{"compound": "beta-SrBr2", "space_group": "No. 225", "method": "PET-OMAD-S (machine-learned potential)", "wavenumber of the lowest-lying optical phonon at the Brillouin zone centre (negative if imaginary) [cm⁻¹]": 104.5, "κ_l,avg (300 K) [W/m·K]": 1.333, "lattice thermal conductivity (κ_xx + κ_yy + κ_zz)/3 at room temperature with one isotope per element [W/m·K]": 1.335}